Computed values

aqueous-phase [MoO2(C4H4O6)(OH)(H2O)]−, distorted octahedral, singlet, ligand bound by 1 alcohol O and 1 carboxyl O, protonated at alcohol O and carboxyl O; ligand, in any protonation state: L-tartrate; ωB97M-V/SMD//B3LYP-D4 with no outer waters; Wiberg bond order from Mo to the ligand's alcohol O: 0.67; WBI(Mo–O_carboxyl): 0.27; lowest Mo–oxo Wiberg bond index: 1.67; highest Mo–oxo Wiberg bond order: 1.69; Wiberg bond order of the Mo–hydroxide bond: 0.74; Mo–OH2 Wiberg bond index: 0.16